DFT results

Q: What does WC give for rhombohedral Al1 Cd1 Hg4 Sr2 (R-3m, #166)?
A: The density of states within about 0.2 eV of the Fermi level is 0.440 states/eV per atom.

Q: What does PBE+D3(BJ) give for monoclinic Hf1 S2 Se2 Sn1 (Pm, #6) ((100) in-plane biaxial strain of +1.6%)?
A: The volume is 24.0 Å³/atom.

Task: estimate the PBEsol result for trigonal ordered Mg0.5Cd0.5Te (P3m1, #156) (remark: without LO-TO splitting).
Answer: top optical phonon 245 cm-1

Q: What does PBE+D3(BJ) give for tetragonal Bi1 In2 Sb1 (P4mm, #99) ((001) in-plane biaxial strain of +0.75%)?
A: The calculated band gap is 0.00 eV.